Simulation summary

r2SCAN run on LuNiB4 (space group Pbam) finished: ρ_calc = 8.34 g/cm3, E_coh = 6.22 eV/atom, DOS at the Fermi level = 0.29 per eV per atom
r2SCAN run on MnTi3N4 (space group I4/mmm) finished: formation energy per atom = -1.59 eV/atom
r2SCAN run on Tl2BeF4 (space group P-3m1) finished: ρ_calc = 6.84 g/cm3, formation energy ΔEcp relative to the most competing phases = 17 meV/atom, E_coh = 4.26 eV/atom
r2SCAN+U run on Ba3CoO5 (space group I4/mcm) finished: ρ_calc = 5.92 g/cm3